First-principles data

Q: What does r2SCAN shifted to the HSE06 gap give for CsRb3Mg2Sn2 [Pm]?
A: The refractive index at 589 nm in a direction 44° from the a axis is 3.65, the refractive index (589 nm, 29° from c) is 2.35 and the refractive index at 589 nm for light polarized along b is 3.89.

Q: What does r2SCAN shifted to the HSE06 gap give for Y2SiO4(CO3) [P-1]?
A: The refractive index (589 nm, 17° from c) is 1.73, the index of refraction at 589 nm along a principal axis tilted 33° from b is 1.81 and the refractive index at 589 nm in a direction 43° from the a axis is 1.82.

Task: estimate the r2SCAN+rVV10 shifted to the HSE06 gap result for C7H12AgN5S3 [P-1].
Answer: refractive index at 589 nm in a direction 30° from the a axis 1.84, refractive index (589 nm, 33° from c) 1.98 and index of refraction at 589 nm along a principal axis tilted 36° from b 2.03

Q: What does r2SCAN shifted to the HSE06 gap give for calcium europium vanadium oxide (CaEu2V2O8) [R-3m]?
A: The ordinary-ray index of refraction at a wavelength of 589 nm is 2.30 and the n_c(589 nm) is 3.19.

Q: What does r2SCAN+rVV10 shifted to the HSE06 gap give for La2NIBr2 [C2/m]?
A: The refractive index at 589 nm in a direction 12° from the a axis is 2.23, the refractive index at 589 nm for light polarized along b is 2.27 and the refractive index (589 nm, 40° from c) is 2.30.

Task: estimate the r2SCAN+rVV10 shifted to the HSE06 gap result for Fr3O4At [Imm2].
Answer: real part of the refractive index for E ∥ a at 589 nm 1.94, refractive index at 589 nm for light polarized along b 2.06 and n_c(589 nm) 1.90

Q: What does r2SCAN+rVV10 shifted to the HSE06 gap give for C15H8N2OS [P21]?
A: The refractive index at 589 nm for light polarized along b is 1.72, the refractive index (589 nm, nearly ⊥ bc plane) is 2.14 and the refractive index (589 nm, 6° from c) is 2.37.

Q: What does r2SCAN shifted to the HSE06 gap give for cesium calcium scandium fluoride (CsCaScF6) [Imma]?
A: The real part of the refractive index for E ∥ a at 589 nm is 1.43, the refractive index at 589 nm for light polarized along b is 1.45 and the n_c(589 nm) is 1.44.

Task: estimate the r2SCAN+U shifted to the HSE06 gap result for zinc iron iridium oxide (ZnFeIrO6) [P-31c].
Answer: ordinary-ray index of refraction at a wavelength of 589 nm 4.70 and n_c(589 nm) 3.54

Q: What does r2SCAN shifted to the HSE06 gap give for yttrium molybdate [C2/c]?
A: The refractive index at 589 nm for light polarized along b is 2.12, the refractive index (589 nm, 27° from c) is 2.18 and the refractive index at 589 nm in a direction 46° from the a axis is 2.22.
In experiments on Y2Mo3O12 (phase not stated), the refractive index is 2.03 (at 589 nm, in the basal plane).

Task: estimate the r2SCAN shifted to the HSE06 gap result for TlIF4 [C2/c].
Answer: refractive index at 589 nm for light polarized along b 1.71, refractive index (589 nm, 6° from c) 1.71 and refractive index (589 nm, nearly ⊥ bc plane) 1.87

Task: estimate the r2SCAN+rVV10 shifted to the HSE06 gap result for cesium silver lead bromide (Cs2Ag2PbBr6) [C2/m].
Answer: n_c(589 nm) 2.02, refractive index at 589 nm for light polarized along b 2.03 and refractive index at 589 nm normal to the bc plane 2.10

Task: estimate the r2SCAN+rVV10 shifted to the HSE06 gap result for calcium yttrium selenide (CaY2Se4) [P2/m].
Answer: refractive index (589 nm, 30° from c) 2.53, refractive index at 589 nm for light polarized along b 2.64 and refractive index at 589 nm in a direction 12° from the a axis 2.69

Q: What does r2SCAN shifted to the HSE06 gap give for indium chromium plutonium oxide (In2CrPuO8) [Cmmm]?
A: The real part of the refractive index for E ∥ a at 589 nm is 2.79, the refractive index at 589 nm for light polarized along b is 2.21 and the n_c(589 nm) is 3.03.

Task: estimate the r2SCAN+rVV10 shifted to the HSE06 gap result for thallium scandium uranium selenide (Tl3Sc3USe8) [R-3m].
Answer: ordinary-ray index of refraction at a wavelength of 589 nm 3.17 and n_c(589 nm) 3.05

Q: What does r2SCAN+U shifted to the HSE06 gap give for Fe7O4(PO4)4 [P-1]?
A: The refractive index (589 nm, 46° from c) is 1.37, the refractive index (589 nm, 44° from c) is 1.96 and the refractive index at 589 nm in a direction 24° from the a axis is 2.15.